Calculated properties

Calculations on Mg2CdZnO4 (space group R-3m) with MACE-MPA-0 (machine-learned potential) yield a mean atomic volume of 10.7 Å³/atom.